At the PBE+D3(BJ) level, a two-dimensional crystal of α-tin(II) oxide (thickness of 3 layers) shows an E_vac − E_CBM of 3.80 eV. In the lab, SnO (P4/nmm) shows an electron affinity of 3.8 eV (printed film about 4 nm thick, UPS). According to rev-vdW-DF2, the (110) surface of zinc-blende GaSb in F-43m (8.8 Å film) has an E_vac − E_CBM of 4.18 eV. In the lab, the (110) surface of GaSb (F-43m) shows an electron affinity of 4.06 eV (single crystal, (110) face, photoelectric threshold minus gap). At the DFT (PBE) level, the (1 0 0) surface plane of tetragonal MoGeSi in #107 (6.5 Å thin film) shows a WF of 4.74 eV. At the DFT (LDA) level, cubic MnZn₃S₄ in #221 shows a magnetic moment per atom of 0.54 μ_B/atom.